crystal, symmetry, case, method, remark, result
KLi2Sb, Fm-3m, -, DFT-LDA, -, hole mass (harmonic mean over directions) 0.225 m_e
SnHgTeSe, Cm, -, DFT (PBEsol), -, hole mass (harmonic mean over directions) 0.827 m_e
Sc2SnO5, Cmc21, -, DFT (PBEsol), -, hole mass (harmonic mean over directions) 5.943 m_e
BaSbAuTe₃, P2₁/m, -, DFT (PBEsol), doubtful: the gap is so narrow that the bands may be inverted, hole mass (harmonic mean over directions) 0.836 m_e
GaSiIO₆, P312, -, DFT-LDA, -, hole mass (harmonic mean over directions) 0.923 m_e
CsRbIn2O2, Cm, -, DFT-LDA, -, hole mass (harmonic mean over directions) 0.958 m_e; shear modulus (Hill average) 15.49 GPa; Young's modulus (Hill average) 39.36 GPa; Poisson's ratio (Hill average) 0.270; longitudinal speed of sound in a polycrystal 3.026 km/s
Fr₃At₂IBr₃Cl₃, Cm, -, DFT (PBEsol), doubtful, hole mass (harmonic mean over directions) 1.287 m_e
Pb3ZrTi2O9, P4mm, -, DFT (PBEsol), doubtful: it relaxed to a cell whose proportions differ from the given one's by over 8%, hole mass (harmonic mean over directions) 0.500 m_e; shear modulus (Hill average) 42.80 GPa; Young's modulus (Hill average) 112.8 GPa; elastic constant C11 235.2 GPa; elastic constant C12 96.99 GPa
Na₂TeCl₂Br₄, I4/m, -, DFT (r2SCAN), doubtful: it relaxed to a cell whose proportions differ from the given one's by over 8%, hole mass (harmonic mean over directions) 1.749 m_e
Au₂HgGeS₂Se₂, C2, -, hybrid DFT (HSE06), doubtful, hole mass (harmonic mean over directions) 1.281 m_e
InAlN2, P3m1, +0.5% uniaxial strain along [0001], DFT (PBEsol), -, "hole mass (harmonic mean over directions) 0.391 m_e; energy relative to the unstrained cell 0.282 meV/atom; uniaxial stress, positive in tension 1.433 GPa"
Cd₆S₅Se, Pmm2, -, DFT (r2SCAN), -, hole mass (harmonic mean over directions) 0.386 m_e